Simulation summary

H-covered 4H-SiC(0001) with one adatom bound to each topmost Si, etch step (*C)3Si• + COF2(g) → (*C)3SiF + COF(g) (the dangling bond taking F from COF2), cell area 0.98 nm²
functional: HSE06-D3(BJ)//r2SCAN+rVV10
remark: this method missed its lab check on barriers; on the hexagonally stacked one of this polytype's two terraces; semilocal DFT tends to lower or remove radicals' barriers
activation barrier (from the adsorbed state): 1.11 eV
transition-state energy (relative to the separated reactants): 0.95 eV
reverse barrier (from the adsorbed products): 2.34 eV
overall barrier (largest rise from any state to a later one, desorption included): 1.11 eV

reaction SiH2CH3* → CH3* + SiH2* on Si/Ti-terminated C54-TiSi2(131) (axes a < b < c)
functional: rev-vdW-DF2
remark: not checked against measurements
reaction energy (each species adsorbed separately): 0.15 eV